Computed values

We ran r²SCAN+rVV10 on ordered InSb0.5P0.5 in No. 122 (at 300 K) and found that its median free path (heat carriers) is 390 nm, its median speed (heat carriers) is 2.1 km/s and its median lifetime (heat carriers) is 210 ps.